Simulation summary

formula & method & valence band offset E$_v$(SnO$_2$) − E$_v$(K$_2$PtCl$_4$) [eV] & conduction band offset E$_c$(SnO$_2$) − E$_c$(K$_2$PtCl$_4$) [eV] \\
\hline
tetragonal potassium tetrachloroplatinate (111) covered by tetragonal tin dioxide (100) & r²SCAN+rVV10 with HSE06 band edges & -2.14 & -2.35 \\